First-principles data

[PBEsol+D3(BJ)] LaGaOSe2 (space group Pbcm) (remark: doubtful: it includes the strain energy of another functional's geometry): E_f = -1.85 eV per atom
[r²SCAN] CaSn3Se4 (space group Cmmm): average volume per atom = 27.3 Å³ per atom
[r²SCAN] In2 Li1 Na1 Te4 (space group I-4, no. 82): average volume per atom = 36.1 Å³ per atom
[N12-SX] As2 Ba3 Br3 P1 Sr3 (space group Cm, no. 8), +3.6% biaxial strain in the (010) plane, other dimensions held: calculated smallest direct gap = 2.170 eV
[B1WC] Ga6 In1 P7 (space group Imm2, no. 44), +2.4% biaxial strain in the (001) plane: calculated bandgap = 1.94 eV
[PBEsol] Ba1 Cu1 Mg1 (space group P4/nmm, no. 129): E_f = -0.01 eV per atom
[OFR2] Ge4 Nb1 Ti4 Zr3 (space group Amm2, no. 38): average DOS within approximately ±0.4 eV of the Fermi level = 0.863 states/eV per atom
[HSE06] wurtzite beryllium monosulfide (space group P63mc, no. 186): maximum zone-centre phonon frequency ω_max of the modelled cell = 616.9 1/cm
[PBEsol] In2 Ir2 Sr1 (space group I4/mmm, no. 139): second-order elastic constant C33 = 176.4 GPa, second-order elastic constant C44 = 33.81 GPa, Hill-averaged Poisson ratio = 0.367, speed of sound (longitudinal, polycrystalline) = 3.784 km s⁻¹, vt (polycrystal) = 1.736 km s⁻¹, Debye temperature from elastic constants = 207.8 K
[r²SCAN] As1 Au1 K1 Rb1 (space group Ama2, no. 40) (remark: without LO-TO splitting): highest-frequency Γ mode without LO–TO splitting = 207 1/cm
[LDA] rhombohedral Bi2Se3 (space group R-3m), +2.4% uniaxial strain along [11-20]: calculated smallest direct gap = 0.157 eV; vs expt.: unstrained Bi2Se3 (tetradymite type, R-3m): band gap 0.28 eV
[PET-OMat-S (machine-learned potential)] C2 Ti2 V1 (space group R-3m, no. 166): shear modulus (VRH average) = 101.4 GPa, VRH Young's modulus = 258.1 GPa, second-order elastic constant C11 = 386.4 GPa, second-order elastic constant C12 = 98.69 GPa, second-order elastic constant C13 = 93.83 GPa, second-order elastic constant C33 = 357.3 GPa
[r2SCANh] F6 K1 La1 Pb1 (space group P3, no. 143): calculated bandgap = 6.46 eV
[SCAN+rVV10] GePb2 (space group P3m1): average DOS within approximately ±0.4 eV of the Fermi level = 0.271 states/eV per atom
[PET-OMat-S (machine-learned potential)] Co1 P1 Ta4 (space group I422, no. 97): E_f = -0.56 eV per atom
[GAM] stannic selenide (space group I-42d, no. 122): lowest zone-center optical phonon frequency (negative if imaginary) = 39.57 1/cm